crystal	space group	case	theory	remark	result
Li2CuI3 (lithium copper iodide)	P-3m1	-	PBEsol	-	elastic constant C13 18.27 GPa; elastic constant C33 50.76 GPa; elastic constant C44 14.86 GPa
MgZn5O6	P31m	-	PBE	-	hole mass (harmonic mean over directions) 0.589 m_e
EuSrVO4 (europium strontium vanadium oxide)	I4mm	+2% uniaxial strain along [100]	PBEsol	-	volume 12.8 Å³ per atom
ordered Mg0.25Hg0.75S	Pm	-	PBEsol	doubtful: the gap is so narrow that the bands may be inverted	mean electron mass 0.04 electron masses